At the SevenNet-l3i5 (machine-learned potential) level, SnTaVS6 in P-31c, no. 163 (remark: doubtful: it includes the strain energy of another functional's geometry) shows an E_form of -0.71 eV per atom.

According to DFT-HSE06, Ti3Mo5 in P4/mmm has a volume per atom of 15.5 Å3/atom.

According to DFT-HSE06, Ni2In in Cmcm, no. 63 has a calculated electronic band gap of 0.00 eV.

According to rev-vdW-DF2, PdCrSe4 in P2/m (spins alternating (100) planes) has a density of states N(E) averaged over approximately E_F ± 0.4 eV of 0.484 states/eV per atom, a largest local magnetic moment (spin contribution) of 2.643 μ_B and an E − E(FM start) of 15.86 meV per Cr atom.

At the DFT-r2SCAN level, V2Mn4GeSi in P4/mmm (remark: without LO-TO splitting) shows a highest Γ-point phonon frequency of 379 1/cm.

At the DFT-HSE06 level, Mg2Pt9Au in P4/mmm, no. 123 shows a volume per atom of 15.3 Å3/atom.

At the EAM (force field) level, Mg3WPd12 in P4/mmm (at 12 GPa) shows a volume per atom of 14.9 Å3/atom.

According to DFT-PBEsol, Fe14CoNi in I4/mmm, no. 139 has a cell length a of 5.600 Å, a c-axis length of 11.22 Å, a mass per unit volume of 8.490 g cm⁻³ and a mean distance to the closest neighbouring atom of 2.421 Å.